DFT results

* Ca₃Pt₈Ag (space group R3m): DFT (r2SCAN) Fermi-level DOS including spin-orbit effects 0.58 per eV per atom
* LiCaPaS₄ (space group Imma): r²SCAN+rVV10 electron effective mass for density of states calculations 11 m0, CB effective density of states at 300 K 8.8e+20 per cm³, splitting between the lowest and second-lowest conduction bands 0.05 eV, effective mass of holes 1.9 m0, hole DOS effective mass 2.3 m0, effective density of states in the valence band at 300 K 8.8e+19 per cm³
* CoTe6O13 (space group P-1): r²SCAN+U absolute local spin moment on Co including SOC 2.62 μ_B
* Gd₆IrCl₁₁ (space group C2/m): r²SCAN+rVV10 number of electrons in occupied 5d states per Gd atom 1.7, Gd 5d-band center vs. VBM (occupied states) -3.72 eV, number of electrons in occupied 4f states per Gd atom 7.1, Gd 4f-band center vs. VBM (occupied states) -6.19 eV, number of electrons in occupied 5d states per Ir atom 7.9, Ir 5d-band center vs. VBM (occupied states) -2.72 eV